Computed values

Calculations on La2YCBi (P4/mmm) with r2SCAN+rVV10 yield a Fermi-level density of states g(E_F) in the presence of SOC of 0.65 per eV per atom.
With r²SCAN, we obtain for Ir3Zn2Si (Cmmm) an average Bader volume per Ir atom of 17.6 Å³, an average Bader volume per Zn atom of 9.4 Å³ and an average Bader volume per Si atom of 7.9 Å³.
With r2SCAN+rVV10, we obtain for C16H13N3 (P-1) a C 2p PDOS per atom integrated over occupied states of 2.8, a centre of gravity of the occupied C 2p states with respect to the top of the valence band of -5.06 eV, a H 1s PDOS per atom integrated over occupied states of 0.7, a centre of gravity of the occupied H 1s states with respect to the top of the valence band of -5.48 eV, a N 2p PDOS per atom integrated over occupied states of 3.5 and a centre of gravity of the occupied N 2p states with respect to the top of the valence band of -4.32 eV.
With r2SCAN+U, we obtain for MnV5O12 (C2) a modulus of rigidity (G) of 33.3 GPa, a modulus of elasticity in tension of 85.2 GPa, a Poisson's ratio (μ) of 0.28, a density ρ of 3.38 g/cc, a bulk modulus (K) of 63.9 GPa and a universal elastic anisotropy (A_U) of 0.41.
With r²SCAN, we obtain for Ag7Se3S (Cm) a ρ × λ (worst axis) of 146 ×10⁻¹⁶ Ω m².
Calculations on NaAg2BiO4 (P4/nmm) with r²SCAN yield an intensity reflection coefficient at 450 nm of 22 %, an intensity reflection coefficient at 550 nm of 18 %, an intensity reflection coefficient at 633 nm of 20 % and an intensity reflection coefficient at 650 nm of 20 %.
Calculations on Ta3Mo5 (Immm) with r²SCAN yield a closest Mo–Mo contact distance of 2.68 Å and a closest Ta–Mo contact distance of 2.77 Å.
Calculations on Fr2AmF7 (C2/c) with r²SCAN yield a mean Bader charge on francium atoms of 0.96 e, a mean Bader charge on americium atoms of 2.90 e and a mean Bader charge on fluorine atoms of -0.69 e.